Calculated properties

[PBEsol on r²SCAN geometries] Pt_Ta substitutional defect in amorphous Ta40W35Si25, averaged over sites (remark: not checked against measurements; a learned potential made the glass; only 2 sites gave a value): substitution energy relative to bulk Pt and bulk Ta = -0.20 eV
[r²SCAN+rVV10 on rescaled rev-vdW-DF2 geometries] Ir substituting for one Ru atom in the first layer of the Ru(0001) surface (remark: the same calculation in rev-vdW-DF2 missed its lab check on pure metals): substitution energy of Ir for Ru relative to bulk Ir and bulk Ru = -0.36 eV, seg. energy (ref. like site at depth 4.2 Å, negative favors this site) = -0.11 eV
[rev-vdW-DF2] Ti5Si3(0001) slab with one Nb atom substituted at the Si site 2.6 Å below its Si/Ti-terminated surface (remark: this method missed its lab check on pure metals): substitution energy of Nb for Si relative to bulk Nb and bulk Si = 2.99 eV, seg. energy (ref. like site at depth 5.1 Å, negative favors this site) = -0.32 eV
[r²SCAN+rVV10 on rescaled rev-vdW-DF2 geometries] substitutional Pt at a lattice site 3.4 Å below the ferromagnetic Ni(100) surface (remark: the same calculation in rev-vdW-DF2 missed its lab check on pure metals): Pt_Ni defect formation energy (μ_Pt from solid Pt, μ_Ni from ferromagnetic bulk Ni) = -0.21 eV, seg. energy (ref. like site at depth 5.2 Å, negative favors this site) = -0.01 eV
[PBEsol on r²SCAN geometries] Nb_Ru substitutional defect in amorphous Ru50Ti50, averaged over sites (remark: not checked against measurements; a learned potential made the glass): substitution energy relative to bulk Nb and bulk Ru = 0.68 eV
[BEEF-vdW on rescaled rev-vdW-DF2 geometries] Ag_Mo defect 1.7 Å beneath the Si-terminated hexagonal MoSi2(10-11) surface, Ag displaced from the lattice site after relaxation (remark: the same calculation in rev-vdW-DF2 missed its lab check on pure metals): substitution energy of Ag for Mo relative to bulk Ag and bulk Mo = 2.24 eV, seg. energy (ref. like site at depth 4.6 Å, negative favors this site) = -1.41 eV
[r2SCAN] Zn on Ru's site in amorphous Ru50Ti50, mean over sites (remark: not checked against measurements; a learned potential made the glass): substitution energy relative to bulk Zn and bulk Ru = 0.19 eV
[r2SCAN] Ge_Ta substitutional defect in amorphous Ta75Si25, averaged over sites (remark: not checked against measurements; a learned potential made the glass): substitution energy relative to bulk Ge and bulk Ta = 0.46 eV
[rev-vdW-DF2] I in place of one Si atom 5.0 Å below the Si/Ti-terminated TiSi(210) surface, axes b < c < a (remark: this method missed its lab check on pure metals): energy to replace one silicon atom with iodine, referred to gaseous HI less half a molecule of H2 and to solid silicon = 3.61 eV
[rev-vdW-DF2] Rh in place of one Si atom 5.1 Å below the Si-terminated C49-TiSi2(021) surface, axes a < c < b (remark: this method missed its lab check on pure metals; the real surface would probably be partly covered by its own adatoms): substitution energy of Rh for Si relative to bulk Rh and bulk Si = 0.06 eV
[RPBE on rescaled rev-vdW-DF2 geometries] Rh in place of one W atom 3.1 Å below the Si-terminated tetragonal WSi2(112) surface (remark: the same calculation in rev-vdW-DF2 missed its lab check on pure metals): substitution energy of Rh for W relative to bulk Rh and bulk W = -0.27 eV, seg. energy (ref. like site at depth 5.1 Å, negative favors this site) = -0.32 eV
[r²SCAN+rVV10 on rescaled rev-vdW-DF2 geometries] H in place of one Cu atom 5.4 Å below the Cu(100) surface, H sits at the side of the vacancy, whose formation is included (remark: the same calculation in rev-vdW-DF2 missed its lab check on pure metals): E_subst(H_Cu) relative to ½ H2(g) and Cu(s) = 1.31 eV
[BEEF-vdW on rescaled rev-vdW-DF2 geometries] Nb-for-Ti substitution at one site 0.2 Å below the TiN(100) surface (remark: the same calculation in rev-vdW-DF2 missed its lab check on pure metals): substitution energy of Nb for Ti relative to bulk Nb and bulk Ti = 1.30 eV
[r²SCAN+rVV10 on rescaled rev-vdW-DF2 geometries] Ir in place of one Rh atom 4.3 Å below the Al/Rh-terminated RhAl(110) surface (remark: the same calculation in rev-vdW-DF2 missed its lab check on pure metals; run without spin, though it may be magnetic): substitution energy of Ir for Rh relative to bulk Ir and bulk Rh = 0.19 eV
[RPBE on r²SCAN geometries] Sb_W substitutional defect in amorphous W36Si14N50, averaged over sites (remark: not checked against measurements; a learned potential made the glass; the glass settled further at some sites): substitution energy relative to bulk Sb and bulk W = 2.13 eV
[r²SCAN+rVV10 on rescaled rev-vdW-DF2 geometries] Zn substituting for one Ti atom in the first layer of the Ti(0001) surface (remark: the same calculation in rev-vdW-DF2 missed its lab check on pure metals; magnetic, but relaxed without spin): substitution energy of Zn for Ti relative to bulk Zn and bulk Ti = -0.94 eV, seg. energy (ref. like site at depth 4.5 Å, negative favors this site) = -0.54 eV
[PBEsol on r²SCAN geometries] Pt_Zr substitutional defect in amorphous Ru50Zr50, averaged over sites (remark: not checked against measurements; a learned potential made the glass; only 1 site gave a value): substitution energy relative to bulk Pt and bulk Zr = 0.55 eV
[r2SCAN] Hf_Ta substitutional defect in amorphous Ru37Ta37N26, averaged over sites (remark: not checked against measurements; a learned potential made the glass; only 2 sites gave a value): substitution energy relative to bulk Hf and bulk Ta = -0.75 eV
[RPBE on r²SCAN geometries] Sn_W substitutional defect in amorphous Ru46W28N26, averaged over sites (remark: not checked against measurements; a learned potential made the glass; only 2 sites gave a value): substitution energy relative to bulk Sn and bulk W = 1.68 eV
[r²SCAN+rVV10 on rescaled rev-vdW-DF2 geometries] Zr substituting for one Mo atom at a depth of 4.6 Å in Mo(100) (remark: the same calculation in rev-vdW-DF2 missed its lab check on pure metals): substitution energy of Zr for Mo relative to bulk Zr and bulk Mo = 0.25 eV
[RPBE on rescaled rev-vdW-DF2 geometries] substitutional H at the Si site 4.2 Å below the Ru/Si-terminated CsCl-type RuSi(110) surface, including vacancy formation, with H sitting at the side of the vacancy (remark: the same calculation in rev-vdW-DF2 missed its lab check on pure metals): E_subst(H_Si) relative to ½ H2(g) and Si(s) = 1.80 eV
[RPBE on r²SCAN geometries] Li_W substitutional defect in amorphous W36Si14N50, averaged over sites (remark: not checked against measurements; a learned potential made the glass; the glass settled further at some sites): substitution energy relative to bulk Li and bulk W = -1.21 eV
[rev-vdW-DF2] stepped Rh(211) with one Rh atom at a depth of 2.2 Å replaced by Sc (remark: this method missed its lab check on pure metals): substitution energy of Sc for Rh relative to bulk Sc and bulk Rh = -2.42 eV, seg. energy (ref. like site at depth 4.5 Å, negative favors this site) = -0.53 eV
[RPBE on rescaled rev-vdW-DF2 geometries] Rh_Ti defect 1.3 Å beneath the Al-terminated (110) surface of Al3Ti (remark: the same calculation in rev-vdW-DF2 missed its lab check on pure metals): substitution energy of Rh for Ti relative to bulk Rh and bulk Ti = -0.39 eV, seg. energy (ref. like site at depth 4.0 Å, negative favors this site) = 0.14 eV